DFT results

Formula & System & Theory & Remark & Result \\
\hline
gas-phase reaction Ga(NEt2)3 + HF → GaF(NEt2)2 + HNEt2 & - & PBE0-D3(BJ) & not checked against measurements & heat of reaction at 298 K (ΔH, negative if exothermic) -62.1 kJ/mol; reaction entropy ΔS$_r$ (298 K, 1 bar) 58 J/(mol K) \\
methylated amorphous SiO2 (a model of SiOCH), with 2.8 Si-CH3 and 1.4 OH per nm² & reaction O-H* + Ru(tmm)(CO)3 → O-Ru(CO)3(tmm·H)* (Ru(tmm)(CO)3 = tricarbonyl(trimethylenemethane)ruthenium) at a full inhibitor layer of 1,3-dimethylimidazol-2-ylidene (bound by IMe + H* → C5H9N2*; 0.7 per nm²), 1.45 nm² cell & HSE06-D3(BJ)//r2SCAN+rVV10 & not checked against measurements; one patch of a glass that a learned potential made; the slab may have a lower form & reaction energy with the products still adsorbed, referenced to the separated reactants -0.40 eV \\
Ir(C2H5)(CO)3 adsorbed on Al/Ir-terminated IrAl(110) & - & r2SCAN+rVV10//rev-vdW-DF2 & the same calculation in rev-vdW-DF2 missed its lab check & ΔE$_f$ [Ir(s), CH$_4$(g), H$_2$O(g), H$_2$(g) reference] 5.43 eV \\
gas-phase reaction SiCpF3 → SiF3 + Cp & - & a collision-limit estimate on CCSD(T)//PBE0-D3(BJ) & not checked against measurements & upper-bound log10 k(p→∞) at 200 °C, with k in s⁻¹ -18.5; upper-bound log10 k(p→∞) at 300 °C, with k in s⁻¹ -11.8; upper-bound log10 k(p→∞) at 400 °C, with k in s⁻¹ -7.2 \\